Calculated properties

r²SCAN predicts that spherocobaltite (cobaltous carbonate) has a length of lattice vector a of 4.653 angstrom and a c of 14.821 angstrom. In experiments on it, a = 4.659, c = 14.957 Å (G0_1).
HSEsol gives beta-Mo₂Bi₂O₉ a theoretical band gap of 3.79 eV. Experimentally, it has an optical gap of 2.7 eV (direct transition assumed, diffuse reflectance Tauc plot).
PBE+D3 gives LuNi in Pnma a length of lattice vector a of 6.810 angstrom, a lattice parameter b of 4.044 angstrom and a c of 5.275 angstrom.
PET-OMat, harmonic, on a structure that the potential relaxed and DFT didn't predicts that AlB2-type MgB2 in P6/mmm (remark: without LO-TO splitting) has a maximum zone-center phonon frequency (no LO-TO splitting) of 686 1/cm.
vdW-DF3-opt2 gives orthorhombic ZnSiN2 in Pna21 a theoretical smallest direct gap of 3.60 eV.
BLYP gives NaBrO3 in P213 a ΔE_f of -0.54 eV/atom. In the lab, it shows a formation enthalpy of -334.09 kJ/mol (298 K).
PBE predicts that cristobalite-type boron orthophosphate has a theoretical band gap of 7.26 eV.
LDA gives mohite (dicopper tin trisulfide) (remark: without LO-TO splitting) a maximum zone-center phonon frequency (no LO-TO splitting) of 356 1/cm.